Task: estimate the DFT (PBEsol) result for theta-Al2O3 [C2/m].
Answer: energy relative to the R-3c structure 38.69 meV/atom

Q: What does GLLB-SC give for InGa2P3 [P3m1] (+0.5% (0001) biaxial strain)?
A: The electron effective mass is 0.12 electron masses.

Q: What does DFT (PBE) give for Pb2SeTe [R-3m] (fixed Hg2SeTe cell) (remark: doubtful)?
A: The density of states within about 0.2 eV of the Fermi level is 0.010 states/eV per atom.

Q: What does DFT (PBE) give for LaCeBr6 [P-6] (+1% axial strain in the [11-20] direction)?
A: The largest spin moment on one atom is 0.957 μB, the energy relative to the unstrained cell is 0.138 meV/atom and the uniaxial stress, positive in tension is 0.186 GPa.